Computed values

Calculations on the aqueous cleavage of the Si-N bond of Si(SiH3)(NH2)2-NHSiH3 (a cluster model of silicon-rich nitride) by F⁻ (3 additional explicit H₂O, etchant at 1 mol L⁻¹, associative reaction path) with ωB97M-V/C-PCM//B3LYP-D4 (remark: this method missed its lab check; in ωB97M-V/SMD it lies below a neighboring minimum, so is no barrier from that side) yield a Gibbs energy of the second transition state relative to the separated reactants (H transfer, 25 °C) of 65.4 kJ/mol.
Calculations on the aqueous cleavage of the Si-Si bond of Si(OSiH3)(SiH3)2-SiH3 (a cluster model of silicon under its native oxide) by HF2⁻ (3 further explicit waters, etchant at 1 mol/L, direct path with no adduct) with ωB97M-V/C-PCM//B3LYP-D4 (remark: this method missed its lab check; in ωB97M-V/SMD it lies below a neighboring minimum, so is no barrier from that side) yield a Gibbs energy of the second transition state relative to the separated reactants (2 H transfers, 25 °C) of 74.9 kJ/mol.
Calculations on HF₂⁻ attack on a Si(SiH₃)₂(OH)-GeH₃ cluster representing SiGe with Si–Ge bond rupture in aqueous medium (3 additional explicit H₂O, etchant at 1 mol L⁻¹, associative reaction path) with LC-ωPBE-D3(BJ)/SMD//B3LYP-D4 (remark: this method missed its lab check; no saddle was found, so a constrained structure stands in for it) yield a Gibbs energy of the second transition state relative to the separated reactants (Si-Ge breaks, 25 °C) of 86.5 kJ/mol.
With LC-ωPBE-D3(BJ)/SMD//B3LYP-D4, we obtain for HF₂⁻-induced cleavage in water of the Si–Ge bond in a Si(OSiH₃)(GeH₃)₂-GeH₃ cluster representing SiGe below its native oxide layer (3 additional explicit H₂O, etchant at 1 mol L⁻¹, associative reaction path) (remark: this method missed its lab check; no saddle was found, so a constrained structure stands in for it) a Gibbs energy of the second transition state relative to the separated reactants (Si-Ge breaks, 25 °C) of 85.5 kJ/mol.
Calculations on the aqueous cleavage of the B-O bond of [B(OH)F2-OSiH3]⁻ (a cluster model of borosilicate glass) by water (3 further explicit waters, in pure water, dissociative path) with LC-ωPBE-D3(BJ)/SMD//B3LYP-D4 (remark: this method missed its lab check; no saddle was found, so a constrained structure stands in for it; in ωB97M-V/SMD it lies below a neighboring minimum, so is no barrier from that side) yield a Gibbs energy of the second transition state relative to the separated reactants (B-O forms, 25 °C) of 94.4 kJ/mol.
With r2SCAN-D4/SMD//B3LYP-D4, we obtain for the aqueous cleavage of the Si-O bond of SiH2(OH)-OSiH3 (a cluster model of hydrogen silsesquioxane) by F⁻ (3 further explicit waters, etchant at 1 mol/L, associative path) (remark: this method missed its lab check; no saddle was found, so a constrained structure stands in for it) a Gibbs energy of the second transition state relative to the separated reactants (Si-O breaks, 25 °C) of 49.6 kJ/mol.
With PBE0-D3(BJ)/SMD//B3LYP-D4, we obtain for the reaction of HF with Si(OSiH₃)F₂–OSiH₃ (model compound for SiO₂) that cleaves the Si–O linkage in aqueous solution (3 additional explicit H₂O, etchant at 1 mol L⁻¹, associative reaction path) (remark: this method missed its lab check; in ωB97M-V/SMD it lies below a neighboring minimum, so is no barrier from that side) a Gibbs energy of the second transition state relative to the separated reactants (H transfer, 25 °C) of 37.2 kJ/mol.
Calculations on the aqueous oxidation of the Ge-Si bond of Ge(OSiH3)(SiH3)2-SiH3 (a cluster model of SiGe under its native oxide) by H2O2 (3 further explicit waters, etchant at 1 mol/L, multistep oxidation) with ωB97M-V/C-PCM//B3LYP-D4 (remark: this method missed its lab check; no saddle was found, so a constrained structure stands in for it) yield a Gibbs energy of the second transition state relative to the separated reactants (Ge-Si breaks, 25 °C) of 83.7 kJ/mol.
With ωB97M-V/C-PCM//B3LYP-D4, we obtain for hydrolytic Si–N scission mediated by aqueous NH₃ in a Si(OH)₃-NH₂ cluster representing silicon nitride (3 additional explicit H₂O, etchant at 1 mol L⁻¹, associative reaction path) (remark: this method missed its lab check; in ωB97M-V/SMD it lies below a neighboring minimum, so is no barrier from that side) a Gibbs energy of the second transition state relative to the separated reactants (H transfer, 25 °C) of 22.5 kJ/mol.
Calculations on the hydrolysis of the Ge-Ge bond in GeH(GeH₃)₂-GeH₃ (a cluster model of germanium) in aqueous solution (extra explicit H2O: 3, medium: pure water, mechanism: direct with no adduct) with r2SCAN-D4/SMD//B3LYP-D4 (remark: this method missed its lab check; in ωB97M-V/SMD it lies below a neighboring minimum, so is no barrier from that side) yield a Gibbs energy of the second transition state relative to the separated reactants (H transfer, 25 °C) of 149.2 kJ/mol and a Gibbs energy of the third transition state relative to the separated reactants (H transfer, 25 °C) of 142.7 kJ/mol.
Calculations on the silicon nitride wet-etch step in which aqueous H₃O⁺ breaks the Si-N bond of the model cluster Si(OH)₃-NH₂ by acid hydrolysis (4 additional explicit H₂O, etchant at 1 mol L⁻¹, associative reaction path) with ωB97M-V/SMD//B3LYP-D4 (remark: this method missed its lab check; in ωB97M-V/SMD it lies below a neighboring minimum, so is no barrier from that side) yield a Gibbs energy of the second transition state relative to the separated reactants (H transfer, 25 °C) of -12.3 kJ/mol.
With ωB97M-V/SMD//B3LYP-D4, we obtain for HO₂⁻-mediated Si–H bond oxidation of the SiGe model cluster Si(GeH₃)₃–H in aqueous solution (3 additional explicit water molecules, 1 M etchant, stepwise oxidation) (remark: this method missed its lab check; probably too high, as this functional overestimates saddles with a long O-O bond) a Gibbs energy of the second transition state relative to the separated reactants (H-O forms, Si-H breaks and O-O breaks, 25 °C) of 94.2 kJ/mol.
Calculations on neutral Ge–Si bond hydrolysis in GeH(GeH₃)₂–SiH₃ (SiGe cluster model) in water (extra explicit H2O: 3, medium: pure water, mechanism: direct with no adduct) with PBE0-D3(BJ)/SMD//B3LYP-D4 (remark: this method missed its lab check; in ωB97M-V/SMD it lies below a neighboring minimum, so is no barrier from that side) yield a Gibbs energy of the second transition state relative to the separated reactants (2 H transfers, 25 °C) of 176.3 kJ/mol.
With ωB97M-V/SMD//B3LYP-D4, we obtain for Si-O bond breaking by H₃PO₄ (aqueous, SiO_xN_y cluster model Si(NH₂)(OH)₂-OSiH₃) (3 additional explicit H₂O, etchant at 1 mol L⁻¹, associative reaction path) (remark: this method missed its lab check; in ωB97M-V/SMD it lies below a neighboring minimum, so is no barrier from that side) a Gibbs energy of the second transition state relative to the separated reactants (H transfer, 25 °C) of 20.5 kJ/mol.
Calculations on the NH₃-facilitated reaction of water with Si(SiH₃)₂(OH)-SiH₃ (a silicon cluster model) that breaks the Si–Si bond in aqueous solution (3 additional explicit H₂O, etchant at 1 mol L⁻¹, associative reaction path) with r2SCAN-D4/SMD//B3LYP-D4 (remark: this method missed its lab check; no saddle was found, so a constrained structure stands in for it) yield a Gibbs energy of the second transition state relative to the separated reactants (Si-Si breaks, 25 °C) of 80.4 kJ/mol.
With PBE0-D3(BJ)/SMD//B3LYP-D4, we obtain for the aqueous cleavage of the Ga-O bond of Ga(OH)2(H2O)-OSi(OH)3 (a cluster model of a silicate of Ga) by HCl (3 further explicit waters, etchant at 1 mol/L, its parts already together, a path on which the metal first binds the new group) (remark: this method missed its lab check; in ωB97M-V/SMD it lies below a neighboring minimum, so is no barrier from that side; includes the metal's uptake of water; the metal may hold too few waters; forms with a further bridge, which can be much lower, were left out) a Gibbs energy of the second transition state relative to the separated reactants (H transfer, 25 °C) of -35.2 kJ/mol.